Q: What does SevenNet-l3i5 (machine-learned potential) give for Al<sub>2</sub>LuLaO<sub>6</sub> [#225]?
A: The formation enthalpy is -3.21 eV per atom.

Task: estimate the DFT-PBE result for Ca4PdO6 [R-3c] (remark: doubtful).
Answer: m<sub>h</sub>* (harmonic average over directions) 1.965 m₀